DFT results

* Ru(tmm)(CO)3 adsorbed on Ru(10-11), tmm: trimethylenemethane: rev-vdW-DF2 shortest Ru-Ru bond length at the adsorbate/surface interface 2.72 Å, shortest C-Ru distance (adsorbate C, surface Ru) 1.98 Å, shortest O-Ru distance (adsorbate O, surface Ru) 2.20 Å, longest ruthenium-carbon bond length in the adsorbate 2.28 Å, longest C–C bond in the adsorbed species 1.50 Å, longest carbon-oxygen bond length in the adsorbate 1.30 Å
* (2,4-dimethylpentadienyl)(ethylcyclopentadienyl)ruthenium adsorbed on bare RuAl(110), molecular adsorbate, areal density 1.00 nm⁻²: rev-vdW-DF2 (remark: partly dissociated, with a bond stretched by over 18%) shortest Ru–Ru adsorbate–surface bond 2.77 Å
* adsorbed Ru(CO)5 on the Ru/Si-terminated (110) surface of CsCl-type RuSi: rev-vdW-DF2 shortest Ru-Ru bond length at the adsorbate/surface interface 2.94 Å, shortest C-Ru distance (adsorbate C, surface Ru) 2.04 Å, longest ruthenium-carbon bond length in the adsorbate 2.16 Å, longest carbon-oxygen bond length in the adsorbate 1.18 Å